Task: estimate the r2SCAN+rVV10 result for the band of the antisymmetric Si-O stretch of O bonded to two Si (one mode per cell) at the reacting site after the step O-H* + SiMe3(NC4H8) → O-SiMe2(NC4H8)* + CH4 on alpha-cristobalite SiO2 (101) surface carrying 4.9 × 10¹⁴ single silanols/cm² (1.6 nm² supercell) (remark: not checked against measurements; the product may have lower forms).
Answer: surface-normal component of the infrared intensity per cell 190 km/mol